First-principles data

When interstitial O (O_{i}) in trimolybdenum silicide [Pm-3n] (most stable site, O taken from O2 gas) is calculated with r2SCAN+rVV10 on rescaled r2SCAN geometries (remark: not checked against measurements), the solution energy E_sol excluding zero-point energy is 0.51 eV and the E_sol incl. r2SCAN ZPE is 0.57 eV.

When interstitial Cl in OsAl [Pm-3m] (most stable site, Cl next to 2 Al and 4 Os, Cl taken from Cl2 gas) is calculated with r2SCAN+rVV10 on rescaled r2SCAN geometries (remark: not checked against measurements), the solution energy E_sol excluding zero-point energy is 5.82 eV and the E_sol incl. r2SCAN ZPE is 5.87 eV.

We ran r2SCAN+rVV10 on rescaled r2SCAN geometries on N at a vacancy trap on the Si sublattice of iridium monosilicide [Pnma] (N next to 4 Ir, host Ir displaced off the lattice sites, including the vacancy's formation, N taken from N2 gas, removed Si referred to the pure element) (remark: not checked against measurements) and found that its solution energy E_sol excluding zero-point energy is 4.20 eV and its E_sol incl. r2SCAN ZPE is 4.23 eV.

When interstitial Mo in amorphous Ni50Zr50 (relaxed from the largest voids, mean over sites) is calculated with PBEsol on r2SCAN geometries (remark: not checked against measurements; a learned potential made the glass), the insertion energy relative to bulk Mo is 0.84 eV and the solution energy at the easiest hop's saddle against bulk Mo is 1.77 eV.

When interstitial Ni in WC [P-6m2] is calculated with RPBE on r2SCAN geometries (remark: not checked against measurements), the E_sol(Ni) vs. bulk Ni is 5.44 eV.

When O trapped at a vacancy of Ni in Ni2Al3 [P-3m1] (O next to 4 Al, including the vacancy's formation, O taken from H2O with release of H2, removed Ni referred to the pure element) is calculated with DFT-r2SCAN (remark: not checked against measurements), the solution energy E_sol excluding zero-point energy is 0.94 eV and the zero-point-corrected energy of solution ΔE_sol is 0.70 eV.

We ran DFT-r2SCAN on interstitial Cu in amorphous Ta50C25N25 (relaxed from the largest voids, mean over sites) (remark: not checked against measurements; a learned potential made the glass) and found that its insertion energy relative to bulk Cu is 0.71 eV.

When interstitial Cu (Cu_{i}) in tungsten silicide [I4/mmm] is calculated with optB86b-vdW on r2SCAN geometries (remark: not checked against measurements; may not be converged with the cell's size), the E_sol(Cu) vs. bulk Cu is 3.34 eV.

We ran DFT-r2SCAN on Sc-site Cu (Cu_{Sc}) in scandium trialuminide [Pm-3m] (remark: not checked against measurements) and found that its solution energy of Cu relative to bulk Cu and bulk Sc is 2.76 eV.

We ran HSE06 on r2SCAN geometries on an extra Na atom in amorphous Si2N2O (charge +1, Fermi level at mid-gap, mean over cells' lowest sites) (remark: not checked against measurements; a learned potential made the glass; the guest binds to a flaw of the glass in some cells) and found that its dissolution energy with respect to a free Na atom is -2.39 eV.

When one H2O molecule in a-HfAl2O5 (at one cell's lowest site, centred 2.26 Å from the nearest atom of the undisturbed glass, closest contact H to O 1.36 Å) is calculated with rev-vdW-DF2 on r2SCAN+rVV10 geometries (remark: not checked against measurements; a learned potential made the glass; for the intact gas, which may also react with the glass), the E(host + dissolved gas) − E(host) − E(free gas) is -0.30 eV.

We ran DFT-r2SCAN on interstitial Cl (Cl_{i}) in platinum [Fm-3m] (most stable site, Cl next to 4 Pt, Cl taken from HCl with release of H2) (remark: not checked against measurements; run without spin, though r2SCAN would give the crystal moments; the small cell strains the interstitial, raising its energy) and found that its solution energy E_sol excluding zero-point energy is 6.23 eV and its zero-point-corrected energy of solution ΔE_sol is 6.26 eV.